Si2CN4 (Aea2), La on C's site / DD-RSH-CAM / shortest La–N bond length, q = +3 2.31 Å / La dopant offset from the lattice site at q = +3 2.11 Å / shortest La–N bond length, q = +1 2.24 Å / La dopant offset from the lattice site at q = +1 1.95 Å / shortest La–N bond length, q = 0 2.02 Å / La dopant offset from the lattice site at q = 0 1.78 Å